Calculated properties

S substituting for Br (S(Br)) (site 3 of 3) in ordered RuCl0.5Br2.5 (No. 38) (5% S) was studied in PBE+D3(BJ), where its density of states N(E) averaged over approximately EF ± 0.4 eV equals 0.642 states/eV per atom.